The reaction O-H* + O-AlCl2* → (O)2AlCl* + HCl (later ligand exchange; following O-H* + AlCl3 → O-AlCl2* + HCl; the grafted Al is bonded to one O and one OH of the surface) on Si(100)-(2×1), OH + H on every dimer, non-alternating (all OH on the same side of the dimer row) (cell cross-section 1.18 nm² parallel to the surface) was studied in r²SCAN+rVV10 (remark: this method missed its lab check on barriers), where its activation barrier equals 1.05 eV, its reverse barrier (from the adsorbed products) equals 0.11 eV and its overall barrier (largest rise from any state to a later one, desorption included) equals 1.57 eV.